Calculated properties

We ran r²SCAN+rVV10 on GeSi₇ [I4̄2m, No. 121] and found that its calculated density is 2.75 g cm⁻³ and its cohesive energy is 4.72 eV atom⁻¹.
When a (110) slab of Cu₉Nb₈O₂₄ [C2/m, No. 12] is calculated with r²SCAN, the specific surface energy is 0.6 J/m².
We ran r²SCAN on Hf2BAsO8 [C2] and found that its net magnetization is 0.0 Bohr magnetons per atom.
When Ca₂P₂O₇ [C2/c, No. 15] is calculated with HSE, the theoretical energy band gap is 7.2 eV. Experiment gives Ca2P2O7 (phase not stated) an optical gap of 8.3 eV.
When Zr4Tl2C3 [R-3m] is calculated with r²SCAN, the E_form is -0.8 eV atom⁻¹.
We ran LDA on Y₇ThB₁₆ [P6/mmm, No. 191] and found that its shear modulus is 151 GPa and its Young modulus is 350 GPa.
When HoP₅ [P2₁/m, No. 11] is calculated with r²SCAN (remark: 4f moments left out), the net magnetization is 0.0 Bohr magnetons per atom.
We ran r²SCAN on Sc₂Hf₃N₆ [C2/m, No. 12] and found that its shear modulus is 142 GPa and its Young modulus is 344 GPa.
We ran r²SCAN+rVV10 on NaHoGe2Te4 [R3m] and found that its calculated density is 6.03 g cm⁻³.
We ran r²SCAN+rVV10 on a (010) slab of Al₃SbTe₃ [Pc, No. 7] and found that its specific surface energy is 0.4 J/m².
When In₃GaN₄ [Pmn2₁, No. 31] is calculated with r²SCAN+rVV10, the E_form is -0.3 eV atom⁻¹.
When a (110) slab of Ir₂ZnAl [Fm3̄m, No. 225] is calculated with RPBE, the RPBE-calculated adsorption energy E_ads for CO is -2.08 eV.